DFT results

| compound | symmetry | system | theory | remark | result |
|---|---|---|---|---|---|
| CsCrSO6 | P312 | spins up-up-down | PBEsol | - | mean nearest-neighbour distance 1.840 Å |
| NdPd2Sn2 | I4/mmm | -3% uniaxial strain along [100], other dimensions held | PBEsol | - | mean nearest-neighbour distance 2.767 Å; shortest Nd–neighbor distance in the first coordination shell 3.442 Å; d_max from Nd to its first coordination shell 3.575 Å |
| FeTi2Si2 | C2/m | -3% equibiaxial strain in (001), other strain components zero | r2SCAN | - | mean nearest-neighbour distance 2.327 Å; shortest Fe–neighbor distance in the first coordination shell 2.145 Å; d_max from Fe to its first coordination shell 2.282 Å |
| Pb2SnZnSe4 | Pm | lattice parameters set to Pb2SnZnS4 values | HSE06 | - | mean nearest-neighbour distance 2.606 Å; mean distance between the Se site and its first-shell neighbors 2.660 Å |
| Sn2Cd2SeTe3 | Cmmm | on the lattice of Sn2Ge2SeTe3 | r2SCAN | - | mean nearest-neighbour distance 3.016 Å; avg. NN distance at the Cd site (6 neighbors) 3.046 Å |
| Au5Si | C2/m | - | r2SCAN | doubtful | mean nearest-neighbour distance 2.529 Å; unit-cell edge length b 4.176 Å |
| CoPt6Pd5 | Cmmm | lattice parameters set to CoPt6Ni5 values | PBEsol | - | mean nearest-neighbour distance 2.579 Å; avg. NN distance at the Pd site (12 neighbors) 2.637 Å |
| ScPt5As | P4/mmm | lattice parameters set to ScPt5P values | r2SCAN | - | mean nearest-neighbour distance 2.575 Å; avg. NN distance at the As site (8 neighbors) 2.493 Å |
| AlMoN2 | Pmma | lattice parameters set to VMoN2 values | r2SCAN | - | mean nearest-neighbour distance 2.087 Å; avg. NN distance at the Al site (6 neighbors) 2.081 Å |
| ZnGeSe | P3m1 | on the lattice of HgGeSe | r2SCAN+rVV10 | - | mean nearest-neighbour distance 2.741 Å; avg. NN distance at the Zn site (6 neighbors) 3.116 Å |
| CuCNS | P63mc | -2.4% strain along [1-100], no Poisson relaxation | PBEsol | - | mean nearest-neighbour distance 1.466 Å; shortest N–neighbor distance in the first coordination shell 1.174 Å; d_max from N to its first coordination shell 1.174 Å |
| Hf4Al3 | P6/mmm | +4.5% equibiaxial strain in (0001), other strain components zero | r2SCAN | - | mean nearest-neighbour distance 2.835 Å; shortest Hf–neighbor distance in the first coordination shell 2.606 Å; d_max from Hf to its first coordination shell 3.467 Å |
| Ta4VWMn2 | P4/mmm | +3% equibiaxial strain in (001), other strain components zero | r2SCAN | - | mean nearest-neighbour distance 2.744 Å; shortest Mn–neighbor distance in the first coordination shell 2.724 Å; d_max from Mn to its first coordination shell 2.732 Å |
| Mg3WAu12 | P4/mmm | lattice parameters set to Mg3WPt12 values | r2SCAN | - | mean nearest-neighbour distance 2.777 Å; avg. NN distance at the Au site (12 neighbors) 2.781 Å |
| Co3RuNi4Si4 | P-1 | +2% equibiaxial strain in (100), other strain components zero | r2SCAN | - | mean nearest-neighbour distance 2.306 Å; shortest Si–neighbor distance in the first coordination shell 2.261 Å; d_max from Si to its first coordination shell 2.906 Å |
| V3GaC | Pm-3m | lattice parameters set to Ti3GaC values | r2SCAN | - | mean nearest-neighbour distance 2.245 Å; avg. NN distance at the V site (2 neighbors) 2.073 Å |
| C8H8Br4 | P21/c | +2.25% biaxial strain in the (001) plane, other dimensions held | HSE06+D3 | - | mean nearest-neighbour distance 1.298 Å; shortest H–neighbor distance in the first coordination shell 1.088 Å; d_max from H to its first coordination shell 1.097 Å |
| AlN | Fm-3m | -3% uniaxial strain along [110], other dimensions held | HSE06 | - | mean nearest-neighbour distance 1.985 Å; shortest N–neighbor distance in the first coordination shell 1.985 Å; d_max from N to its first coordination shell 2.015 Å |
| AgSi2Sb2As | Cc | on the lattice of AgSi2Bi2As | r2SCAN | - | mean nearest-neighbour distance 2.554 Å; avg. NN distance at the Sb site (4 neighbors) 2.683 Å |
| CaPd4O8 | R-3m | lattice parameters set to CaNi4O8 values | r2SCAN | - | mean nearest-neighbour distance 2.030 Å; avg. NN distance at the Pd site (6 neighbors) 2.018 Å |
| PbZn3Se2Te2 | Pmm2 | lattice parameters set to CdZn3Se2Te2 values | PBEsol | - | mean nearest-neighbour distance 2.520 Å; avg. NN distance at the Pb site (4 neighbors) 2.923 Å |
| BaCa3Se4 | Cmmm | lattice parameters set to BaCa3S4 values | HSE06 | - | mean nearest-neighbour distance 2.893 Å; avg. NN distance at the Se site (6 neighbors) 2.950 Å |
| Hg2Zn5S5Se2 | R3m | +1.6% biaxial strain in the (0001) plane, other dimensions held | HSE06 | - | mean nearest-neighbour distance 2.412 Å; shortest S–neighbor distance in the first coordination shell 2.352 Å; d_max from S to its first coordination shell 2.558 Å |
| C4H10N2O2 | Pnma | +1.6% equibiaxial strain in (100), other strain components zero | HSE06+D3 | - | mean nearest-neighbour distance 1.111 Å; shortest O–neighbor distance in the first coordination shell 1.263 Å; d_max from O to its first coordination shell 1.263 Å |